Simulation summary

Crystal  Symmetry  Functional  Maximum local magnetic moment [μB]  Saturation magnetic polarisation Js [T]  Energy of the lowest non-ferromagnetic order relative to the ferromagnetic state [meV per magnetic atom]
Gd6WO12  R-3  r²SCAN  6.83  0.00  -5